- As2SSe2 (R-3m): r²SCAN+D3(BJ) CBM effective mass 0.15 m₀
- B2BrI5 (Pm): rVV10 CBM effective mass 1.47 m₀
- ordered Mg0.4Cd0.6S0.8Te0.2 (R3m): r2SCAN CBM effective mass 0.20 m₀
- ordered Mg0.5Zn0.5Se (Pna2_1): LDA CBM effective mass 0.14 m₀
- Cd2PbSe3SrTe (Pm): r2SCAN CBM effective mass 0.31 m₀
- Pb4Cd2Se3STe2 (Cm): PBEsol (remark: doubtful: the gap is so narrow that the bands may be inverted) CBM effective mass 0.21 m₀
- KInSiGeO6 (C2): PBEsol CBM effective mass 0.38 m₀
- In2N4ZnZr (I-4): r2SCAN CBM effective mass 0.40 m₀
- F3FrK2 (P-3m1): LAK CBM effective mass 0.40 m₀
- Cl4CsKPd (Pmmm): WC (remark: doubtful) CBM effective mass 1.38 m₀
- Hf2TiS5Se (Cm): r²SCAN+D3(BJ) (remark: doubtful) CBM effective mass 0.68 m₀
- CsGeH3 (R3m): HSE06 CBM effective mass 0.63 m₀
- ordered MgTe0.5S0.25Se0.25 (Pmm2): LAK CBM effective mass 0.28 m₀
- Be2PbZnTe4 (P3m1): PBEsol+U (remark: doubtful: the gap is so narrow that the bands may be inverted) CBM effective mass 0.49 m₀
- MgSn2S2Se (I4/mmm): r2SCAN (remark: doubtful: two programs disagree under PBEsol) CBM effective mass 0.30 m₀
- LiCuAl2S4 (I-4): r2SCAN CBM effective mass 0.42 m₀